## a free-standing (-111) film of 5 cation layers cut from monoclinic (P21/c) HfO2, with 4 × (O replaced by NH) on each face per 44 Å² cell
LDA on r2SCAN+rVV10 geometries results
remark: not checked against measurements; sensitive to the arrangement of H
abs(E_vac(top face) − E_vac(bottom face)): 0.00 eV

## vacuum-separated ZrO2 (011) slab containing 8 cation layers and constructed from the monoclinic structure (space group P21/c), HCl coverage of 3 per 38 Å² on each side
LDA on r2SCAN+rVV10 geometries results
remark: not checked against measurements; sensitive to the arrangement of H
abs(E_vac(top face) − E_vac(bottom face)): 0.00 eV